Q: What does PET-OMat-S (machine-learned potential) give for FeSn4 in P4/mcc (remark: doubtful: it relaxed to a cell whose proportions differ from the given one's by over 8%)?
A: The shear modulus (Hill average) is 20.01 GPa, the Young's modulus (Hill average) is 53.43 GPa, the elastic constant C11 is 78.46 GPa, the elastic constant C12 is 30.27 GPa, the elastic constant C13 is 48.33 GPa and the elastic constant C33 is 80.78 GPa.

Task: estimate the rev-vdW-DF2+SOC result for Cu₂CdSnO₄ in C2.
Answer: magnetic moment 0.0 μB/atom

Q: What does MACE-MPA-0 (machine-learned potential) give for Ga₄Al₃As₃Sb₄ in R3m?
A: The lowest optical phonon at the zone centre (negative if imaginary) is 27.36 cm⁻¹.

Q: What does DFT (r2SCAN) give for Mg₅ZnS₄TeSe in Pm?
A: The electron effective mass is 0.27 m_e.